Simulation summary

Be2 Cd1 S4 Zn1 (Pm, no. 6) was studied in r2SCAN (remark: without LO-TO splitting), where its highest optical phonon frequency at Γ equals 573 cm^-1.
S2 Te1 Zn3 (P3m1, no. 156) was studied in PET-MAD-S 1.6 (machine-learned potential), where its bulk modulus B$_0$ equals 63 GPa.
Within r2SCAN, Al3 Ga1 S2 Te4 (P1, no. 1) is found to have a ρ of 4.075 g cm⁻³, a unit cell dimension a of 7.026 Å, a unit cell dimension b of 7.027 Å, a lattice constant c of 7.223 Å and an avg. NN distance (Al) of 2.199 Å.
Within r2SCAN, Ag2 Au1 Sn2 (P3m1, no. 156) (at 3 GPa) is found to have a cell volume per atom of 21 Å³ per atom.
Within PBEsol, Al6 Co3 Ni1 Ti2 (I4mm, no. 107) is found to have a D(E) averaged from about 0.4 eV below to about 0.4 eV above E$_F$ of 0.638 states/eV per atom, a Voigt–Reuss–Hill shear modulus of 92.02 GPa, an E$_{Hill}$ of 230.7 GPa, a maximum phonon frequency at Γ (simulation cell) of 384.6 cm^-1, an energy relative to the composition-weighted average of TiNi$_2$Al$_3$ and TiCo$_2$Al$_3$ in their P4/mmm forms of 6.727 meV atom⁻¹ and an isotropic Poisson ratio (VRH) of 0.253.
Ru1 Si3 Sr1 (I4mm, no. 107) (on the lattice of SrRuGe3) was studied in PBEsol, where its D(E) averaged from about 0.2 eV below to about 0.2 eV above E$_F$ equals 0.568 states/eV per atom, its intraband plasma frequency ω$_p$ (isotropic average) equals 3.968 eV, its in-plane Drude plasma frequency equals 4.126 eV, its free-carrier plasma energy in the c direction equals 3.631 eV, its directionally averaged resistivity–mean free path product equals 15.72 10⁻¹⁶ Ω m² and its in-plane ρλ product equals 14.61 10⁻¹⁶ Ω m².
Within HSE06, Be2 Se3 Te1 Zn2 (Pm, no. 6) (-2% biaxial strain in the (100) plane) is found to have a calculated smallest direct gap of 2.305 eV, an elastic strain energy of 8.143 meV atom⁻¹ and a half-trace of the in-plane stress tensor (compression negative) of -3.089 GPa.
BaMnAs (P4/nmm) was studied in BEEF-vdW, where its cell volume per atom equals 27 Å³ per atom.
Within PET-MAD-S 1.6+D3(BJ) (machine-learned potential), Mg6 S5 (C2/m, no. 12) is found to have an E$_{form}$ of -1.5 eV per atom.
C1 V1 W1 (P31m, no. 157) was studied in r2SCAN, where its D(E) averaged from about 0.2 eV below to about 0.2 eV above E$_F$ equals 0.507 states/eV per atom.
Within optB86b-vdW, Mn1 Os1 Si4 (P4/mmm, no. 123) is found to have a D(E) averaged from about 0.2 eV below to about 0.2 eV above E$_F$ of 0.404 states/eV per atom.
Within r2SCAN, Al1 In1 Zn3 (P6$_3$mc, no. 186) is found to have a cell volume per atom of 17 Å³ per atom.
Au1 Ca1 Te3 Y1 (Cmcm, no. 63) was studied in PBEsol, where its polycrystalline transverse sound velocity equals 1.461 km/s and its Debye temperature Θ$_D$ from the average sound velocity equals 161.2 K.
Cs2KH6N3 (Cm) was studied in HISS+SOC, where its cell volume per atom equals 17 Å³ per atom.
WTi3Si3Ge (Pm) was studied in PET-OMat-S (machine-learned potential), where its minimum optical phonon frequency ω$_{min}$ at the Γ point (imaginary modes negative) equals 109.5 cm^-1.
Within optPBE-vdW, Mo2RuNi (I4/mmm) is found to have a calculated energy gap of 0.0 eV.